Calculated properties

[r2SCAN] low-density a-InGaZnO4 (ρ = 5.53 g/cm³), O atom (bonded to 2 In, 1 Ga and 1 Zn; 3.58 Å from the defect) at an O vacancy holding two H (charge +2; as one H on metal and a hydroxyl; the missing O was bonded to 2 In and 2 Zn; nearest metals In at 1.9 Å, In at 2.1 Å, Zn at 2.4 Å, Zn at 3.1 Å and Ga at 3.6 Å) (remark: not checked against measurements; a learned potential made the glass; without the cell's charged background, about 0.2 eV higher per unit of positive charge; with the core hole its sign may differ): initial-state O 1s core-level shift (CLS) from the mean O binding energy in the defect-free film = 0.89 eV, initial-state chemical shift of the O 1s XPS binding energy from the same atom's defect-free value = 0.03 eV